Simulation summary

BEEF-vdW run on Fe3RuCo2Ni2 (No. 42) (remark: doubtful: it includes the strain energy of another functional's geometry) finished: energy of formation = 0.09 eV/atom
LDA run on Ni7GaAs2 (I4/mmm), (100) surface, 7.2 Å film (remark: doubtful: the cells may differ in a second way, such as a distortion that only some of them made, so their differences needn't come from the stated change) finished: work function = 4.77 eV
PBEsol+DMFT run on Ta2Fe3Ni (No. 166), Sn_Ta, 1 out of 8 finished: largest lasting moment of a d shell in the paramagnet = 0.926 μB, largest instantaneous moment of a d shell = 1.962 μB
HSE06 run on Y3CuZn2 (No. 123) (remark: doubtful: it includes the strain energy of another functional's geometry) finished: energy of formation = -0.34 eV/atom
PBEsol run on Ni2GeSi (No. 26), (010) surface plane, 5.6 Å thick film finished: surface energy = 2.21 J/m2
r2SCAN+D3(BJ)-ATM run on BaAu3Bi3 (P63/m), neutral Bi vacancy, 28-atom cell, from the pure elements (remark: doubtful: it includes the strain energy of another functional's geometry) finished: defect formation energy = 1.12 eV
HSE06 run on ZrTi2VN4 (F222), neutral Zr vacancy, 32-atom cell finished: net spin moment of the cell = 0.003 μB, largest spin moment on one atom = 2.102 μB
SCAN run on CoTeI (No. 11), 2D slab, 2-layer finished: electron affinity = 4.20 eV
rVV10 run on In3Ga5Se4S4 (No. 6), 2D slab, layer number N = 1 (remark: doubtful) finished: ionization energy = 6.04 eV
HSE06 run on Pb3Zr2TiO9 (No. 156), neutral V_Pb (site 1 of 3), relative to the pure elements, supercell of 30 atoms (remark: doubtful: it includes the strain energy of another functional's geometry) finished: defect formation energy = 5.91 eV
r²SCAN run on In4Ga4As7Sb (No. 6) finished: computed gap between filled and empty levels = 0.000 eV
HISS run on Pt3PdTe8 (No. 12), neutral V_Te (site 2 of 3), simulation box of 36 atoms finished: density of states within about 0.4 eV of the Fermi level = 0.302 states/eV per atom
HSE06+D3(BJ) run on Nb2W2S7Te (No. 1), neutral V_S (site 1 of 7), relative to the pure elements, supercell of 24 atoms (remark: doubtful: it includes the strain energy of another functional's geometry) finished: defect formation energy = 3.45 eV
LDA run on YRhAu2 (No. 139), (100) surface plane, 6.0 Å thick film finished: work function = 4.54 eV
PBEsol run on In3AlP2As2 (No. 156), neutral Al_i, simulation box of 32 atoms (remark: doubtful) finished: net spin moment of the cell = 0.104 μB, largest spin moment on one atom = 0.006 μB
PBEsol+DMFT run on Ir3RuO8 (No. 71) finished: computed band gap = 0.00 eV